Calculated properties

formula, system, functional, remark, result
hydroxylated (-111) surface of monoclinic ZrO2 with 4.5 bridging OH groups per nm², "surface O atom (bonded to 3 Zr, and to Al of the adsorbate; 0.9 Å below the adsorbate-free surface's top heavy atom) beside intact adsorbed AlMe2Cl, surface coverage 0.75 nm⁻²", PBEsol ΔSCF on r²SCAN+rVV10 geometries, "its lab check passed, but had no case like this; partly dissociated, with a bond stretched by over 18%; a bond of the surface opens", "core-level O 1s binding energy (from the vacuum level of the adsorbate-free surface, calibrated to one measured line) 535.12 eV; core-level O 1s binding-energy shift (relative to the substrate's own line) 0.29 eV"
F⁻-induced scission of the Sn–O bond of Sn(OH)3-OSi(OH)3 (a model cluster for Sn silicate) in water, "3 additional explicit water molecules, 1 M etchant, pathway in which the metal first binds the incoming group", ωB97M-V/C-PCM//B3LYP-D4, "this method missed its lab check; the change with temperature is unreliable; the metal has fewer neighbors than in many solids, so may react far more easily than its film; the metal may hold too few waters; ωB97M-V's barriers on metals are below measured ones; forms with a further bridge, which can be much lower, were left out", "log10 of the Eyring rate per bond in s⁻¹ (80 °C, 1 mol/L of etchant) 6.6"